Simulation summary

orthorhombic Lu2SeO5 in Aem2, orthorhombic
functional: optPBE-vdW
remark: doubtful: the cell isn't fully relaxed
energy of formation: -2.71 eV per atom

Na3Mn2BiO6 in C2/m, at 10 GPa
functional: DFT (PBEsol)
volume: 11.1 Å³ per atom

rhombohedral Be2Cd3S4Te in R3m, rhombohedral
functional: hybrid DFT (HSE06)
remark: doubtful: it includes the strain energy of another functional's geometry
energy of formation: -0.68 eV per atom

hexagonal NbAu2 in P6/mmm, hexagonal, biaxially strained by +2% in the (0001) plane
functional: WC
remark: doubtful
mean Fermi velocity: 5.336 10⁵ m/s